Simulation summary

cubic Y2O3 (Ia-3), Ca on Y's site next to interstitial H, charge 0, C1 symmetry, local vibrational mode: the highest of 3, mainly a stretch of O-H; PBEsol at r2SCAN's lattice; harmonic vibrational frequency 3183 cm-1
hydroxylated monoclinic HfO2(-111), with 2.3 terminal OH and 2.3 bridging OH per nm², band of the O-H stretch of hydrogen-bonded OH bonded to two Hf (the lower in wavenumber of 2 such; one mode per cell) at the reacting site after the step O-H* + O-Hf(OH)3* → (O)2Hf(OH)2* + H2O (earlier: HfCl4 binds at O-H and loses Cl as HCl, then H2O replaces the grafted group's Cl with OH, releasing HCl (three times)), 1.3 nm² cell; DFT (PBEsol) (remark: such values missed their lab check in r2SCAN+rVV10; the product may have lower forms); harmonic frequency 2657 cm-1
B4 zinc(II) oxide, complex of an Al-for-Zn substitution and a Cu-for-Zn substitution, charge 0, C1 symmetry, local vibrational mode: the 2nd highest of 7, mainly a stretch of O-Al; r2SCAN meta-GGA (remark: its lab check passed, but had no case like this; the structure may be metastable in r2SCAN); harmonic vibrational frequency 684 cm-1; harmonic vibrational frequency with ¹⁸O substituted for ¹⁶O at an O site 1.79 Å from the defect Al atom 674 cm-1
otherwise H-terminated Si(110), gain peak (mostly the antisymmetric B-H stretch of BH2 bonded to two Ge) in the infrared difference spectrum (after less before, reacting groups only, field normal to the surface, 20 cm-1 line width) of the step B2H6(g) → BH3* + BH3(g) (at two bonded surface atoms (bare Ge and bare Ge)), 1.3 nm² cell; r2SCAN+rVV10 (remark: the product may have lower forms); harmonic frequency 2658 cm-1
alpha-germanium, complex of substitutional Bi and substitutional S, at the measured lattice, charge -1, Cs symmetry, local vibrational mode: the 2nd highest of 2; r2SCAN meta-GGA (remark: less sure, as it changed much with one k-point); harmonic vibrational frequency 302 cm-1; harmonic vibrational wavenumber after ³²S → ³⁴S isotopic substitution at the S atom of the defect 301 cm-1
bare Ru(0001), band of the antisymmetric deformation of CH3 bonded to three Ru (2 modes per cell) at the reacting site after the step SiMe3* → SiMe2* + Me* (earlier: SiMe3(NMe2) dissociates at its bond to NMe2), 1.0 nm² cell; rev-vdW-DF2 (remark: such values missed their lab check in r2SCAN+rVV10; the product may have lower forms); harmonic vibrational frequency (intensity-weighted average) 1275 cm-1
amorphous InGaZnO4 with 6.9 OH per nm², band of the In-O stretch of OH bonded to Ga and In (mixed with the Ga-O stretch of OH bonded to Ga and In; one mode per cell) at the reacting site before the step O-H* + O-AlMe2* → (O)2AlMe* + CH4 (earlier: AlMe3 monomer binds at O-H and loses Me as CH4), 1.2 nm² cell; rev-vdW-DF2 (remark: such values missed their lab check in r2SCAN+rVV10; one small patch, and a learned potential made the glass; less sure, as it couples to atoms that were held); harmonic frequency 443 cm-1
bare Ir(111), band of the antisymmetric Mo-O stretch of O bonded to Ir and Mo (one mode per cell) at the reacting site before the step MoO2Cl* → MoO2* + Cl* (earlier: MoO2Cl2 dissociates at its bond to Cl), 1.0 nm² cell; r2SCAN+rVV10 (remark: such values missed their lab check in r2SCAN+rVV10); harmonic frequency 783 cm-1
β-Si₃N₄(0001) surface terminated with 6.0 NH₂ and 6.0 NH per nm², band of the free N-H stretch of hydrogen-bonded NH2 bonded to Si (the higher in wavenumber of 2 such; one mode per cell) at the reacting site before the step N-H* + N-Hf(NH2)3* → (N)2Hf(NH2)2* + NH3 (earlier: HfCl4 binds at N-H and loses Cl as HCl, then NH3 replaces the grafted group's Cl with NH2, releasing HCl (three times)), 1.5 nm² cell; rev-vdW-DF2 (remark: such values missed their lab check in r2SCAN+rVV10); harmonic frequency 3438 cm-1
adsorbate-free Mo(110), gain peak (mostly the symmetric C-H stretch of CH3 bonded to C) in the infrared difference spectrum (after less before, reacting groups only, field normal to the surface, 20 cm-1 line width) of the step ZnEt2 → ZnEt* + Et*, 1.1 nm² cell; r2SCAN+rVV10 (remark: such values missed their lab check in r2SCAN+rVV10; the product may have lower forms); harmonic frequency 2964 cm-1
H-covered (2×2)-In₀.₅Ga₀.₅P(001), band of the bend of PH bonded to Ga, In and P (the higher in wavenumber of 2 such; one mode per cell) at the reacting site before the step Zn(CH3)2(g) + H* → ZnCH3* + CH4(g) (at a surface P atom; with one H on each dimer), 1.3 nm² cell; rev-vdW-DF2; harmonic frequency 719 cm-1
OH-terminated α-cristobalite SiO₂(101) with 4.9 single Si-OH groups per nm², band of the O-H stretch of weakly hydrogen-bonded OH bonded to Si (2 modes per cell) at the reacting site before the step O-HfCl3* + H2O2 → O-HfCl2(OOH)* + HCl (earlier: HfCl4 binds at O-H and loses Cl as HCl), 1.6 nm² cell; r2SCAN+rVV10 (remark: such values missed their lab check in r2SCAN+rVV10); harmonic vibrational frequency (intensity-weighted average) 3780 cm-1; harmonic band position after H → D exchange 2754 cm-1
wurtzite GaN (P63mc), B on Ga's site next to interstitial N, charge +1, Cs symmetry, local vibrational mode: the 2nd highest of 8; RPBE at r2SCAN's lattice; harmonic vibrational frequency 805 cm-1
hydroxylated α-Al₂O₃(0001) surface with 15.3 bridging OH groups per nm², band of the O-H stretch of OH bonded to two Al (the lower in wavenumber of 2 such; one mode per cell) at the reacting site before the step O-H* + Ru(EtCp)2 → O-Ru(EtCp)* + EtCpH, 1.4 nm² cell; r2SCAN+rVV10 (remark: such values missed their lab check in r2SCAN+rVV10); harmonic frequency 3806 cm-1; ν_anh (Morse estimate) 3619 cm-1; harmonic band position after H → D exchange 2769 cm-1
rutile germanium oxide (P4₂/mnm), complex of a N-for-O substitution and a N-for-O substitution, charge -1, C1 symmetry, local vibrational mode: the highest of 2; PBEsol at r2SCAN's lattice (remark: its lab check passed, but had no case like this); harmonic vibrational frequency 912 cm-1
2H-aluminium nitride, complex of a Zr-for-Al substitution and a H interstitial, charge 0, Cs symmetry, local vibrational mode: the 2nd highest of 3; RPBE at r2SCAN's lattice; harmonic vibrational frequency 1432 cm-1
adsorbate-free Rh(111), band of the symmetric Rh-Si stretch of SiH bonded to three Rh (one mode per cell) at the reacting site before the step SiH3* → SiH2* + H* (earlier: SiH4 dissociates at its bond to H), 1.0 nm² cell; DFT (PBEsol) (remark: such values missed their lab check in r2SCAN+rVV10; two H had left the Si atom beforehand, which the equation doesn't show); harmonic frequency 441 cm-1
zinc-blende ZnS(110), with one H2S for each top Zn, a third of them split into SH and H, band of the Si-S stretch of SH bonded to Si and Zn (one mode per cell) at the reacting site after the step S-H* + SiMe3(NMe2) → S-SiMe3* + HNMe2, 1.2 nm² cell; rev-vdW-DF2 (remark: the product may have lower forms); harmonic frequency 405 cm-1
pristine MgO(100), band of the rock of CH3 bonded to N (the 3rd highest in wavenumber of 3 such; 2 modes per cell) at the reacting site after the step SiMe3(NMe2) → SiMe3* + NMe2*, 1.4 nm² cell; HSE06-D3(BJ) (remark: such values missed their lab check in r2SCAN+rVV10; the product may have lower forms); harmonic vibrational frequency (intensity-weighted average) 1091 cm-1
β-gallia (C2/m), complex of a S-for-O substitution and a Zn-for-Ga substitution, charge +3, at a 6-fold site of Ga and a 4-fold site of O, C1 but nearly Cs symmetry, local vibrational mode: the 2nd highest of 2, an asymmetric O-S-O stretch; r2SCAN meta-GGA (remark: its lab check passed, but had no case like this); harmonic vibrational frequency 894 cm-1; harmonic vibrational wavenumber after ³²S → ³⁴S isotopic substitution at the S atom of the defect 885 cm-1
adsorbate-free W(110), band of the rock of CH3 bonded to N (the highest in wavenumber of 3 such; one mode per cell) at the reacting site after the step SiMe3(NMe2) → SiMe3* + NMe2*, 1.1 nm² cell; DFT (PBEsol) (remark: such values missed their lab check in r2SCAN+rVV10; the product may have lower forms); harmonic frequency 1140 cm-1
zinc-blende ZnTe, N-for-Te substitution, charge -1, Td symmetry, local vibrational mode: the 2nd highest of 2, mostly of atoms other than the defect's N; HSE06 at r2SCAN's lattice; ω_harm (64-site cell, 1 k-point) 236 cm-1
pristine InP(110), band of the symmetric N-C stretch of CH3 bonded to N (one mode per cell) at the reacting site after the step SiMe3(NMe2) → SiMe3* + NMe2*, 1.5 nm² cell; DFT (PBEsol) (remark: the product may have lower forms); harmonic frequency 958 cm-1
2H-tungsten disulphide (P6₃/mmc), complex of a N-for-S substitution and a missing S atom, 2H polytype, at the measured lattice, charge -1, C1 symmetry, local vibrational mode: the 2nd highest of 4; RPBE; harmonic vibrational frequency 590 cm-1
sphalerite-type cadmium(II) telluride, complex of a Cl-for-Te substitution and a P-for-Te substitution, charge 0, Cs symmetry, local vibrational mode: the 3rd highest of 4, mainly a stretch of Cd-P; RPBE at r2SCAN's lattice; ω_harm (64-site cell, 1 k-point) 285 cm-1
hafnium zirconate (Pc), complex of a Si-for-Hf substitution and a W-for-Hf substitution, polar orthorhombic phase, Hf and Zr in alternate (001) planes, charge +2, C1 symmetry, local vibrational mode: the 3rd highest of 3 found about its light atoms; HSE06 at r2SCAN's lattice (remark: its lab check passed, but had no case like this; may lie within the host's longitudinal optical band); ω_harm (96-site cell, 1 k-point) 861 cm-1
bare Al(111), band of the antisymmetric N-C stretch of CH3 bonded to N (one mode per cell) at the reacting site after the step SiMe3(NMe2) → SiMe3* + NMe2*, 1.1 nm² cell; rev-vdW-DF2 (remark: such values missed their lab check in r2SCAN+rVV10; the product may have lower forms); harmonic frequency 1143 cm-1